Computed values

* Mg5ScY4 (space group P4/mmm, no. 123): DFT-r2SCAN atomic volume 27 Å^3/atom